{"compound": "W", "system": "+1% strain along the [111] axis, no transverse cell relaxation", "method": "HSE06", "density of electronic states g(E) within roughly 0.2 eV on either side of the Fermi level [states/eV per atom]": 0.299, "average Fermi velocity [10⁵ m/s]": 9.636}
{"compound": "ScZrCoZn", "space_group": "P4mm", "method": "PBEsol+SOC", "density of electronic states g(E) within roughly 0.2 eV on either side of the Fermi level [states/eV per atom]": 0.810, "maximum spin magnetic moment on a single atom [μ_B]": 0.803, "largest magnitude of the atomic orbital moment μ_L [μ_B]": 0.040}